formula  space group  system  functional  remark  result  observed
Cd4SbB3O10  Cm  -  MACE-MPA-0 (machine-learned potential)  -  shear modulus (VRH average) 31.33 GPa; polycrystalline Young's modulus (Hill) 82.93 GPa; Poisson's ratio (Hill) 0.323; isotropic aggregate VP 4.668 km/s; vt (polycrystal) 2.385 km/s; θD from the mean sound velocity 340.2 K  -
B20 FeSi  -  biaxial ε∥ = +2%, (111) plane  DFT-LDA  doubtful: the gap is so narrow that the bands may be crossed or inverted  calculated band gap Eg 0.09 eV  unstrained FeSi (cubic, P213): band gap = 0.06 eV (approximate, below 100 K; gap closes at higher temperature)
wurtzite GaN  P63mc  at 10 GPa  DFT-LDA  -  lowest zone-center optical phonon frequency (negative if imaginary) 131.9 1/cm  -
monoclinic GeSi2N4  Cc  biaxial ε∥ = -0.5%, (010) plane  GGA-PBE  -  volume 10.4 Å3/atom  -
TiBiFe2O6  R3  at 3 GPa  HSE  -  largest single-site spin moment (m_max) 4.125 μ_B  -
tetragonal CoNi2Fe  P4/mmm  -  DFT-LDA  -  total DOS at the Fermi energy 0.926 states/eV per atom; average electron speed at the Fermi level 2.895 10⁵ m/s; spin polarization around the Fermi energy -61.59 %; largest single-site spin moment (m_max) 2.662 μ_B  -
orthorhombic W2MoSi6  C222  -  GGA-PBEsol  -  lattice parameter a 4.573 angstrom; unit-cell edge length b 7.930 angstrom; lattice constant c 6.590 angstrom; ρ 8.784 g cm⁻³; average nearest-neighbor distance 2.555 angstrom; distance from silicon to the closest atom in its first coordination shell 2.548 angstrom  -
orthorhombic Sn3GeSi2N8  Imm2  biaxial ε∥ = -0.8%, (010) plane  GGA-PBEsol  -  reciprocal of the direction-averaged inverse hole effective mass 0.815 m_e; strain-induced change in total energy 2.316 meV per atom; avg. in-plane stress (+ = tension) -3.949 GPa  -